Formula	Symmetry	Case	Functional	Mean electron effective mass [electron masses]
HfGeTiO6	Imm2	-	DFT-PBEsol	0.59
Y2TaNbO8	C2	+1.5% uniaxial strain along [001], other dimensions held	DFT-PBEsol	3.31